With HISS, we obtain for a dangling bond of Ge3≡Ge• type near the Ge(001)/Al$_{2}$O$_{3}$ interface (0.7 Å into the Ge from interface 1, the upper (001) face of Ge against Al2O3, total charge +1, reaction: Ge-H → bare Ge + H in a nearby bond) (remark: one path at one site in one model; the bonds that change differ from those named; an end point may not be fully relaxed; not checked against measurements) an energy of the final state relative to the neutral passivated site alone and a hole at the valence edge of Ge of 0.76 eV.